Computed values

Compound & Symmetry & System & Functional & Remark & Result \\
\hline
α-gallium sesquioxide & No. 167 & gallium-site carbon, charge +1, C relaxed off the site, no free-carrier scattering, 1e20 defects/cm³, averaged over directions & PBEsol (partly with r²SCAN force constants) + T-matrix and Boltzmann transport & the same calculation in r2SCAN missed its lab check on dopants that give free carriers & κ$_L$ (300 K, defect mass perturbation only) 14.8 W/mK \\
two-atom system of uncharged Na and Ca in free space & - & lowest electronic state found, relative to the separate atoms & scalar-relativistic CCSD(T) & not checked against measurements & energy relative to the separated atoms at R = 1.5 Å 11.34 eV; energy relative to the separated atoms at R = 1.6 Å 8.449 eV; energy relative to the separated atoms at R = 1.8 Å 5.085 eV; energy relative to the separated atoms at R = 2 Å 3.325 eV; energy relative to the separated atoms at R = 2.2 Å 2.184 eV; energy relative to the separated atoms at R = 2.4 Å 1.364 eV \\
dissociation of gaseous W(CO)(PH$_3$) into W(PH$_3$) and CO & - & - & PBE0-D3(BJ)//ωB97X-D3(BJ) & not checked against measurements; a ground state's spin is unsure & BDE(0 K) 2.14 eV \\
CHBr$_2$ + Br channel of gas-phase CHBr$_3$ dissociation & - & - & r²SCAN-D4//ωB97X-D3(BJ) & not checked against measurements & BDE(0 K) 2.40 eV \\
gas-phase ion-pair formation e⁻ + Ga(tBu)3 → Ga(tBu)2⁻ + tBu⁺ + e⁻ & - & - & PBE0-D3(BJ)//ωB97X-D3(BJ) & not checked against measurements & thermodynamic threshold energy at 0 K 8.02 eV \\
InGaZnO$_4$ quenched into the amorphous state at 270 K ps⁻¹ & - & In atom (with a share of the trapped electrons; neighbours O at 2.10, 2.14, 2.27, 2.28 and 2.35 Å; nearest metal Ga at 3.02 Å; 2.06 Å from the defect) at an O vacancy (charge 0; the missing O was bonded to 2 In and 1 Ga; nearest metals In at 1.7 Å, In at 2.1 Å, Ga at 2.4 Å, Ga at 3.1 Å and Ga at 3.4 Å) & LAK on r²SCAN geometries & such values missed their lab check, which had only other elements; a learned potential made the glass; the structure isn't a minimum in HSE06; the sign means little, as η is near 1 & nuclear quadrupole interaction constant C_Q(¹¹⁵In) -219 MHz; quadrupolar asymmetry parameter η$_Q$ 0.92 \\
clean TiN(100) surface & - & reaction [C2H6N]* + Ru(dmbd)(CO)3 → [C2H6N]Ru(dmbd)(CO)2* + CO (Ru(dmbd)(CO)3 = tricarbonyl(2,3-dimethylbutadiene)ruthenium) at a full inhibitor layer of bis(dimethylamino)dimethylsilane (bound by SiMe2(NMe2)2 → SiC4H12N* + C2H6N*; 1.1 per nm²), 1.78 nm² cell & r²SCAN+rVV10 & not checked against measurements; its electronic state is in doubt & reaction energy to the adsorbed products, relative to the separated reactants 0.54 eV \\
Mo (molybdenum) & No. 229 & H atoms dispersed at random in the lattice interstices, 6.0 per 100 lattice sites & PBEsol & - & shortest H–H distance 2.71 Å; closest H···Mo contact 1.82 Å; shortest Mo–Mo distance 2.61 Å \\
Br-terminated Si(100)-(2×1) (one Br per dimer atom) & - & one impact of a neutral 25 eV Ar atom, incident along the normal, aimed at a point 0.1 Å from the highest Si atom, on a line that passes 0.77 Å from Br 2.1 Å above the top and 0.10 Å from Si at the top, slab at 0 K & r²SCAN molecular dynamics & not checked against measurements; one trajectory, not a mean & number of the slab's bonds left broken (between the atoms that remain, after relaxing) 4; number of new bonds in the slab (between the atoms that remain, after relaxing) 4 \\
amorphous Si$_3$N$_4$, surface groups: 4.3 NH$_2$/nm² + 4.3 NH/nm² & - & RuO4 adsorbed on a full inhibitor layer of HCOOH (bound by HCOOH + NH2* → CHO2* + NH3; 4.3 per nm²), 1.16 nm² cell & r²SCAN+rVV10 & one patch of a glass that a learned potential made; the slab has a lower form & shortest distance from the molecule's O to the surface's Si 2.71 Å; precursor Ru height above the top non-hydrogen atom of the undisturbed layer 0.6 Å; net Bader charge of the adsorbed molecule -0.13 e \\
4H-carborundum & - & silicon-site potassium, on the 2a site with 4 C neighbours at a mean 1.88 Å & HSE06 & the host's gap may be too narrow & donor level (+/0) above E$_v$ 1.15 eV; donor level (+/0) below E$_c$ 1.99 eV; acceptor level (0/−) above E$_v$ 1.54 eV; acceptor level (0/−) below E$_c$ 1.60 eV; double acceptor level (−/2−) above E$_v$ 2.12 eV; double acceptor level (−/2−) below E$_c$ 1.02 eV \\
fluorinated bixbyite In$_2$O$_3$(111) with 3.4 F/nm² & - & reaction In* + 3 F* + 3 H(Me2amd)(g) → In vacancy + In(Me2amd)3(g) + 3 HF(g) (Me2amd = N,N'-dimethylacetamidinate) at a top In atom (originally bonded to 3 O and 3 F), 1.78 nm² cell & ωB97M-V//r²SCAN+rVV10 & r2SCAN+rVV10 missed its lab check on which materials etch & total reaction energy per atom removed 6.08 eV \\
gaseous SeMe & - & name: methylselenium & binary-encounter-Bethe (BEB) theory on Hartree-Fock orbitals with an ωB97M-V threshold & not checked against measurements & 10 eV total electron ionisation (EI) cross-section 0.221 Å²; 12 eV total electron ionisation (EI) cross-section 0.774 Å²; 15 eV total electron ionisation (EI) cross-section 1.80 Å²; 20 eV total electron ionisation (EI) cross-section 3.48 Å²; 30 eV total electron ionisation (EI) cross-section 5.65 Å²; 50 eV total electron ionisation (EI) cross-section 7.15 Å² \\
step in which surface-bound Al(N(CH$_3$)$_2$)3 and IrF$_6$ react to leave Al(N(CH$_3$)$_2$)3F and IrF$_5$ bound to the (110) face of IrAl terminated by aluminum and iridium & - & - & harmonic transition-state theory on r²SCAN+rVV10//rev-vdW-DF2 & the same calculation in rev-vdW-DF2 missed its lab check on barriers; the surface itself rearranges; only an estimate, as no saddle converged & log10(k$_f$/s⁻¹) at 200 °C, per site at unit coverages 13.0; log10(k$_f$/s⁻¹) at 300 °C, per site at unit coverages 13.1; log10(k$_f$/s⁻¹) at 400 °C, per site at unit coverages 13.1 \\
non-crystalline SrTiO$_3$ & - & reaction Ti-O + H2O → Ti-OH + H-O of one molecule with one Ti-O bond, at one 1.76 Å bond picked for a low transition state, with the attacked Ti bonded to 5 O, and the leaving O to 1 Ti and 2 Sr at angles of 96° and 141° to the bond & rev-vdW-DF2 on r²SCAN+rVV10 geometries & barely checked against measurements; a learned potential made the glass; other bonds change too; probably about 0.2 eV too low, to judge by coupled cluster on molecules; the search is unsure in glasses with a metal; includes the molecule's move from another atom, where it may react more easily; the attacked bond doesn't fully break & activation energy relative to the molecule's lowest-energy state next to the bond 0.14 eV \\
t-phase Hf$_{0.5}$Zr$_{0.5}$O$_2$ (P42/nmc) with 3.12% Ba (cation-site basis) and 1.56% compensating O vacancies (O-site basis) & - & clamped to the polar phase's (111) plane at +1% biaxial strain, in its own lowest orientation, one quasi-random Zr16Hf15BaO63 cell & r2SCAN & not checked against measurements; the tetragonal cell is distorted, and is tetragonal only on average & shortest edge length of the pseudo-cubic unit cell 5.144 Å; intermediate pseudocubic lattice parameter 5.164 Å; largest pseudocubic lattice parameter 5.175 Å \\
SiO$_2$(101) (α-cristobalite, 4.9 NH$_2$/nm²) & - & band of the C-H stretch of CH2 bonded to C and N (mixed with the antisymmetric C-H stretch of CH3 bonded to C; the higher in wavenumber of 2 such; one mode per cell) at the reacting site after the step N-H* + Hf(NEtMe)4 → N-Hf(NEtMe)3* + HNEtMe, 1.6 nm² cell & rev-vdW-DF2 & one of several forms of this termination; the product may have lower forms & average length of the stretching bonds 1.102 Å \\
gas-phase reaction GeCl4(NHMe2) → GeCl4 + HNMe2 & - & - & r²SCAN-D4//PBE0-D3(BJ) & not checked against measurements & BDE at 298 K 33.8 kJ mol⁻¹ \\
P42/nmc tetragonal Hf$_{0.5}$Zr$_{0.5}$O$_2$ containing 12.5% yttrium and 6.25% tungsten on the metal sites & - & stress-free, one quasi-random Hf13Zr13Y4W2O64 cell & r²SCAN+rVV10 & the tetragonal cell is distorted, and is tetragonal only on average & effective coordination number (ECN) of W 5.4; mean bond length of tungsten atoms 1.890 Å; effective coordination number (ECN) of O 3.1; mean bond length of oxygen atoms 2.118 Å \\
loss of a neutral Nb atom from gaseous NbI⁺ to give I⁺ & - & - & ωB97M-V//ωB97X-D3(BJ) & not checked against measurements; includes a large, rough spin-orbit shift & dissociation energy at 0 K 6.35 eV \\
WAl$_5$ & No. 182 & r2SCAN structure & HSE06 + Boltzmann transport with a constant relaxation time & the same calculation in r2SCAN missed its lab check on Hall coefficients for a constant mean free path & ordinary low-field Hall coefficient R$_H$ for B ∥ a at 295 K (negative for electrons) -4.05 ×10⁻¹⁰ m³/C; ordinary part of the weak-field Hall coefficient at 295 K for H//c (R$_H$ < 0 if electron-like) -1.09 ×10⁻¹⁰ m³/C; ordinary R$_H$ at 295 K (low-field limit, directional average, negative if electron-like) -3.07 ×10⁻¹⁰ m³/C \\
the aqueous cleavage of the Si-Si bond of SiH3-SiH3 (a cluster model of silicon) by HF with HCl & - & 3 further explicit waters, etchant at 1 mol/L, its parts already together, direct path with no adduct & DLPNO-CCSD(T)/CBS//B3LYP-D4 plus ωB97M-V/SMD solvation & this method missed its lab check; the change with temperature is unreliable & log10(k$_{Eyring}$/s⁻¹) per bond at 80 °C with 1 mol/L pre-associated etchant -5.7 \\
slab model of the orthorhombic Pca21 ZrO$_2$ (101) surface (free-standing, 8 cation layers) & - & polar axis c, with 2 × (OH⁻ added on the positive face and H⁺ added on the negative face) per 37 Å² cell & one-shot HSE06 on r²SCAN+rVV10 orbitals and geometries & not checked against measurements; includes the effect of the field from its faces' net charge; it may have no barrier to the lower form; only metastable & surface excess energy per unit area relative to the parent crystal and gaseous H$_2$O at 0 K, averaged over both sides 0.994 J/m²; relative energy (references: bulk monoclinic P21/c and free H$_2$O, 0 K) 349.9 meV per cation; reaction energy relative to the bare film per pair of charges added to the surfaces, with uptake of H$_2$O (negative if favorable) -1.820 eV \\
single W atom on freestanding 1H-MoS$_2$ monolayer with two adjacent S column vacancies (four S atoms missing) & - & where it lands, in a periodic sheet of 77 atoms & HSE06+rVV10 on r²SCAN+rVV10 geometries & - & energy of the highest occupied state referenced to the atom-side vacuum level -5.77 eV; ε$_{LUMO}$ relative to E$_{vac}$ on the atom's side -4.62 eV \\